LAK on r²SCAN geometries gives an O atom (neighbours Ga at 1.84 Å (which has 4 O), Zn at 1.97 Å (4 O), In at 2.19 Å (5 O); 3.22 Å from the defect) at an O vacancy holding one H (charge 0; as H on metal; the missing O was bonded to 2 In and 2 Zn; nearest metals In at 1.9 Å, Zn at 2.2 Å, In at 2.3 Å, Zn at 2.3 Å and In at 3.3 Å) in amorphous 4:2:3 indium-gallium-zinc oxide (remark: not checked against measurements; a learned potential made the glass; this form is never the stable one in HSE06) a ¹⁷O a_iso of -84.0 MHz, a principal value of A(¹⁷O) with the smallest magnitude of -70.0 MHz, a principal ¹⁷O hyperfine coupling constant of intermediate magnitude of -71.0 MHz and a ¹⁷O hyperfine tensor eigenvalue of greatest magnitude of -111 MHz.